Simulation summary

- a shorted capacitor of polar (Pca21) Hf0.5Zr0.5O2 (001) between Mo(110) electrodes, 8 cation planes thick, ordered alloy, bcc Mo strained to fit the film, abrupt single-domain model, polarization counted from cubic fluorite, with Mg in place of all the outermost cations and 1 O removed for each outermost cation at its top interface, polarized toward the top interface, at the interface that the polarization points toward: r2SCAN+rVV10 (remark: not checked against measurements; the film became distorted at an interface; the film reconstructed here) N_contacts/A for Mg(film)–Mo(electrode) 18.9 per nm², shortest contact distance between film Mg and electrode Mo atoms 2.96 Å, interatomic distance averaged over Mg(film)···Mo(electrode) contacts 3.23 Å